YSc5AlN7 in Cm, neutral Sc vacancy (site 3 of 5), 42-atom cell, from the pure elements / r²SCAN+D3(BJ)-ATM / energy of formation: 10.16 eV
HfSn2S6 in P-3m1, Br substituting for S (site 1 of 3), 1 in 24 / r²SCAN+D3(BJ) / a-axis length: 3.659 Å / cell length c: 17.90 Å / average nearest-neighbor distance at the 3-coordinate dopant site: 2.843 Å / relative change in volume per atom: 1.400 %